Computed values

Formula & Space group & Functional & Remark & Mixing enthalpy with respect to R$\bar{3}$m MnS$_2$ and R$\bar{3}$m MoS$_2$ [meV atom⁻¹] \\
\hline
rhombohedral Mn$_3$MoS$_8$ & R$\bar{3}$m, rhombohedral & HSE06 & doubtful: it includes the strain energy of another functional's geometry & 34.17 \\